DFT results

Task: estimate the rigid-ion Morse (force field) result for the (101̄1) face of geikielite (MgO₃Ti) in R3̄ (d_slab = 12.5 Å).
Answer: surface energy 1.76 J m-2

Q: What does LDA give for a mercury atom occupying a gold lattice site (Hg_Au) in AuPd in R3̄m (substitution level 1/16) (remark: doubtful: it includes the strain energy of another functional's geometry)?
A: The ΔE_sub is -0.88 eV.

Q: What does r²SCAN give for a hafnium atom occupying a zirconium lattice site (Hf_Zr) in Pt₅SbZr in P4/mmm (substitution level 1/4)?
A: The D(E) averaged from about 0.4 eV below to about 0.4 eV above EF is 0.408 states/eV per atom.

Q: What does r2SCAN+D3(BJ)-ATM give for the (112̄0) face of Ga₄NP₂Sb in P3m1 (d_slab = 3.8 Å)?
A: The conduction band minimum below the vacuum level is 3.54 eV.

Task: estimate the HSE06 result for the (10-10) surface of Pt3GeBi5 in P31m (11.4 Å film).
Answer: theoretical VBM–CBM gap 0.00 eV

Q: What does HSE06 give for GaIn₅N₅Sb in P3m1?
A: The D(E) averaged from about 0.4 eV below to about 0.4 eV above EF is 0.071 states/eV per atom.

Q: What does r²SCAN give for Cd₃PbS₄ in Pm?
A: The cell length a is 7.130 angstrom, the cell parameter along the b axis is 4.179 angstrom and the c is 7.340 angstrom.

Task: estimate the r²SCAN result for the neutral vanadium vacancy (Vac_V) (next to 4 Cr and 4 Mo) in Cr₃MoV₄ in Pmmm (pure-element reservoirs, 32-atom supercell).
Answer: formation energy 3.63 eV

Q: What does HSE06 give for the (10-10) surface of Ti6PtTe2 in P-62m (18.7 Å film)?
A: The theoretical VBM–CBM gap is 0.00 eV.

Q: What does PBEsol give for an indium atom occupying a germanium lattice site (In_Ge) in Ge₂Mn₃Sn in P6/mmm (substitution level 1/12)?
A: The D(E) averaged from about 0.4 eV below to about 0.4 eV above EF is 0.649 states/eV per atom, the electron spin polarization in an energy window around EF is -4.62 %, the total spin magnetic moment of the cell is 34.56 Bohr magnetons and the largest atomic spin magnetic moment is 2.064 Bohr magnetons.

Q: What does SevenNet-0 (machine-learned potential) give for ordered PbS₀.₄Se₀.₂Te₀.₄ in Imm2?
A: The volume is 31.0 Å³ per atom.

Task: estimate the HSE06 result for Ir2InGa in P4/mmm.
Answer: theoretical VBM–CBM gap 0.00 eV

Q: What does HISS give for the (001) face of Al₂GeLa₈ in C2/m (d_slab = 6.7 Å) (remark: doubtful: it includes the strain energy of another functional's geometry)?
A: The surface energy is 0.87 J m-2.

Q: What does r²SCAN give for the (100) face of Co₃Ni₈ in C2/m (d_slab = 11.3 Å)?
A: The surface energy is 2.70 J m-2.

Task: estimate the SCAN+rVV10 result for Al₄AuPdY₂ in Amm2.
Answer: D(E) averaged from about 0.2 eV below to about 0.2 eV above EF 0.242 states/eV per atom

Q: What does v2-sregTM give for the neutral tantalum vacancy (V_Ta) in a sheet of NiPdTaTe₃ (36 atoms per supercell)?
A: The D(E) averaged from about 0.4 eV below to about 0.4 eV above EF is 0.578 states/eV per atom.

Task: estimate the r²SCAN result for Cu substituting for Zn (site 3 of 6) in ZnSe in Cm (1 in 18) (remark: doubtful).
Answer: total spin magnetic moment of the cell 0.333 Bohr magnetons and largest atomic spin magnetic moment 0.121 Bohr magnetons

Q: What does r²SCAN give for Y substituting for La in La2FeIn8 in P4/mmm (1 in 8) (remark: not the ground state)?
A: The cell length a is 4.724 angstrom, the c is 12.40 angstrom, the doped-site bond distance d_avg, averaged over the 13 nearest neighbours is 3.336 angstrom and the per-atom volume change ΔV/V0 is -0.914 %.

Q: What does GW (G₀W₀@r2SCAN) give for a ruthenium atom occupying a tin lattice site (Ru_Sn) in stannite-type Cu₂S₄SnZn (substitution level 1/4)?
A: The theoretical largest energy gap near the Fermi level is 0.479 eV and the theoretical E_LUMO − E_HOMO is 0.479 eV.

Q: What does PBEsol give for CaCuAs in I41md?
A: The ΔHf is -0.77 eV/atom.

Task: estimate the MS0 result for a zinc atom occupying a nickel lattice site (Zn_Ni) in BiF₆Ni in R3̄ (substitution level 1/4) (remark: doubtful).
Answer: electron spin polarization in an energy window around EF 24.05 % and total spin magnetic moment of the cell 2.033 Bohr magnetons

Task: estimate the MACE-MPA-0 (machine-learned potential) result for the neutral rubidium vacancy (V_Rb) in AuKRbSb in P2₁/m (pure-element reservoirs, 32-atom supercell).
Answer: formation energy 0.84 eV

Q: What does LDA give for Sn substituting for Bi in Rb2KAu3Bi2 in R-3m (1 in 8) (remark: doubtful)?
A: The ΔE_sub is 0.36 eV.

Task: estimate the r²SCAN result for CaNiSrZn in R3m.
Answer: cell length a 4.189 angstrom and c 22.85 angstrom